First-principles data

crystal, system, theory, remark, "W 4f7/2 core-level binding energy (CLBE, Fermi-level reference, aligned to one measured peak) [eV]", W 4f7/2 BE shift from the substrate signal [eV], initial-state term of ΔEB(W 4f7/2) relative to the substrate line [eV], relaxation contribution to the W 4f7/2 chemical shift with respect to the substrate peak [eV]
W(110) (clean surface), "surface W atom (bonded to H and 10 W, and to C of the adsorbate; level with the adsorbate-free surface's top heavy atom; one of 2 alike) beside the adsorbed product of the step AlMe2(OiPr) → AlMe(OiPr)* + Me*, coverage = 0.88/nm2", r²SCAN ΔSCF on r²SCAN+rVV10 geometries, "its lab check passed, but had no case like this; the product may have lower forms", 31.24, -0.15, 0.01, -0.16